First-principles data

monoclinic CsFeF3 in C2/c / r2SCAN+U shifted to the HSE06 gap / refractive index in the long-wavelength limit 1.59 / optical dielectric constant 2.51 / refractive index at 589 nm 1.60 / birefringence Δn at long wavelengths 0.005 / optical anisotropy Δn (589 nm) 0.005 / V_d 67
orthorhombic CsKBaCdBi2 in Pmc21 / r2SCAN+rVV10 / n(Cs 5p) per atom summed over filled states 6.0 / DOS-weighted average of E − E_F over occupied Cs 5p states -9.75 eV / n(K 3p) per atom summed over filled states 6.0 / DOS-weighted average of E − E_F over occupied K 3p states -15.65 eV / n(Ba 5p) per atom summed over filled states 6.0 / DOS-weighted average of E − E_F over occupied Ba 5p states -13.57 eV
orthorhombic Sr3Ca4Bi4 in Immm / r2SCAN+rVV10 / mean atoms-in-molecules (AIM) charge on Sr 1.33 e / mean atoms-in-molecules (AIM) charge on Ca 1.27 e / mean atoms-in-molecules (AIM) charge on Bi -2.26 e
orthorhombic YGaSi in Imma / r2SCAN / mean atoms-in-molecules (AIM) charge on Y 1.62 e / mean atoms-in-molecules (AIM) charge on Ga -0.71 e / mean atoms-in-molecules (AIM) charge on Si -0.91 e
orthorhombic In3AsSe2S in Pmn21 / r2SCAN+rVV10 / n(In 5s) per atom summed over filled states 1.0 / centroid of the occupied In 5s PDOS (E_VBM = 0) -6.35 eV / n(In 5p) per atom summed over filled states 1.6 / n(As 4s) per atom summed over filled states 1.5 / centroid of the occupied As 4s PDOS (E_VBM = 0) -10.91 eV / n(As 4p) per atom summed over filled states 3.8
tetragonal Ti5TaCo4 in P4/mmm / r2SCAN / absolute value of the spin moment μ_S at the Co site (SOC included) 1.39 Bohr magnetons / total spin moment (SOC included) 3.38 μB per formula unit
rhombohedral EuZrP2 in R-3m / r2SCAN / density of electronic states at ε_F 0.49 per eV per atom
rhombohedral AgBiP2Se6 in R-3 / r2SCAN+rVV10 / m*_DOS (electrons) 0.40 mₑ / effective density of states in the conduction band at 300 K 6.4e+18 cm^-3 / E_CB2 − E_CB1 0.16 eV / m_h* 1.9 mₑ / hole density-of-states effective mass 5.4 mₑ / 300 K effective density of valence-band states N_V 3.1e+20 cm^-3
triclinic C18H24N2O4Pd in P-1 / r2SCAN+rVV10 / effective mass of electrons (16° from the normal to the a–c plane) 16 mₑ / effective mass m_n* for electrons 14° away from [101] 30 mₑ / effective mass m_n* for electrons 17° away from [10−1] 34 mₑ
Dy2Ni2Al in Immm / r2SCAN / hyperbolic spectral bandwidth Δ(ħω) 0.00 eV / average interband ε₂ between 800 and 2500 nm 39
Sr2FeO3 in Immm / r2SCAN with spin–orbit coupling / orbital magnetic moment of iron with spins along c 0.041 Bohr magnetons / Fe orbital moment for magnetization along the b axis 0.040 Bohr magnetons
tetragonal CaLa2Pd4Ge3 in P-4m2 / r2SCAN / λ at the reflectance dip 410 nm / reflectance at the dip 39 %
monoclinic Ni13In9 in C2/m / r2SCAN / n(Ni 3d) per atom summed over filled states 8.9 / DOS-weighted average of E − E_F over occupied Ni 3d states -1.61 eV / n(In 5s) per atom summed over filled states 1.2 / DOS-weighted average of E − E_F over occupied In 5s states -6.20 eV / n(In 5p) per atom summed over filled states 2.3 / DOS-weighted average of E − E_F over occupied In 5p states -3.71 eV
URe2 in Cmcm / r2SCAN / ΔE_f -0.03 eV atom⁻¹
monoclinic CeFe2F8 in Cm / r2SCAN+U / mean atoms-in-molecules (AIM) charge on Ce 2.41 e / mean atoms-in-molecules (AIM) charge on Fe 1.88 e / mean atoms-in-molecules (AIM) charge on F -0.77 e
orthorhombic AuZn4Ga in Imma / r2SCAN / mean atoms-in-molecules (AIM) charge on Au -0.80 e / mean atoms-in-molecules (AIM) charge on Zn 0.23 e / mean atoms-in-molecules (AIM) charge on Ga -0.14 e